AgPd2Te4 in Fd-3m, #227 | HSE12s | DOS near EF (about ±0.4 eV): 0.480 states/eV per atom
Sc2AsSb in P63/mmc, Te substituting for Sb, 1 in 8 | HISS (remark: doubtful) | DOS near EF (about ±0.4 eV): 0.185 states/eV per atom